First-principles data

r²SCAN on r²SCAN+rVV10 geometries predicts that a surface Ru atom (bonded to 6 Al and 4 Ru, and to Si and Cl of the adsorbate; 0.2 Å above the adsorbate-free surface's top heavy atom; one of 2 alike) beside reacted Si2Cl6 (split into Cl3Si2 (on Ru) and 3 × Cl (on Al and Ru)) on clean RuAl(110) (at a coverage of 1.00/nm²) (remark: other products may be lower) has a Bader charge of Ru (ground state) of -1.49 e, a Bader charge of Ru (with the core hole, counting its charge) of -1.38 e and a range of the initial-state Ru 3d5/2 shifts over the like atoms (highest less lowest) of 0.07 eV.
DFT (r2SCAN) predicts that Ru substituting for C in hexagonal Ta2AlC (P6_3/mmc) has a Bader charge of Ru of -1.05 e, a magnetic moment of Ru of 0.0 μB, a relaxation volume of 16.0 Å³, a shortest Ru-C distance of 2.30 Å and a shortest Ru-Ta distance of 2.32 Å.